- cubic Cu4RhMo [F-43m]: r2SCAN-L ΔEf 0.12 eV/atom
- LuAgS2 [I41md]: PET-OMat-S (machine-learned potential) ΔEf -1.30 eV/atom
- monoclinic Ag4Au3Mg2 [C2/m]: MS-PBEl ΔEf -0.32 eV/atom
- trigonal VNbS2Se2 [P-3m1]: rVV10 ΔEf -0.89 eV/atom
- β-copper(I) aluminate: MACE-MPA-0 (machine-learned potential) ΔEf -2.02 eV/atom
- orthorhombic MoW3Se6Te2 [Pmm2]: rev-vdW-DF2 ΔEf -0.44 eV/atom
- rhombohedral SrZnO2 (strontium zincate) [R-3m]: vdW-DF2 ΔEf -2.43 eV/atom
- YSc2AlN4 [Pmmm]: DFT-r2SCAN ΔEf -1.84 eV/atom